Simulation summary

r2SCAN predicts that a La_V center in hexagonal vanadium diboride (1 out of 8) has a lattice parameter a of 3.035 Å, a unit cell dimension c of 3.244 Å, an average bond length at the dopant site (12 nearest neighbors) of 2.516 Å and a per-atom volume change ΔV/V_0 of 11.29 %. r2SCAN predicts that a Bi_As center in InAg2AsTe4 (#82) (1 out of 4) has a lattice parameter a of 6.585 Å, a unit cell dimension c of 12.72 Å, an average bond length at the dopant site (4 nearest neighbors) of 3.027 Å and a per-atom volume change ΔV/V_0 of 1.607 %. PBEsol gives a Hf_Gd center in InPd2Gd (#225) (1 out of 8) a lattice parameter a of 6.708 Å, an average bond length at the dopant site (8 nearest neighbors) of 2.749 Å and a per-atom volume change ΔV/V_0 of -0.982 %. r2SCAN predicts that CuAg2FrSe2 (#12) has a lattice parameter a of 9.567 Å, a cell length b of 5.975 Å and a unit cell dimension c of 7.073 Å.